DFT results

| crystal | case | theory | remark | result |
|---|---|---|---|---|
| the reaction Al(CH3)ClF* → AlClF* + CH3* on Al-terminated RuAl(100) | - | r2SCAN+rVV10//rev-vdW-DF2 | this method puts whole depositions too far uphill | reaction energy relative to isolated adsorbed species, without coadsorbate interactions 1.14 eV |
| hydroxylated β-Ga2O3(010), with 5.8 terminal OH and 5.8 bridging OH per nm² | reaction O-GaMe2* + O3 → O-GaMe(OOOMe)* (oxidant's insertion; following O-H* + GaMe3 → O-GaMe2* + CH4; the grafted Ga is bonded to one O and one OH of the surface), 1.37 nm² cell | rev-vdW-DF2//r2SCAN+rVV10 | not checked against measurements | E$_{rxn}$ (product vs. separated reactants) -3.19 eV |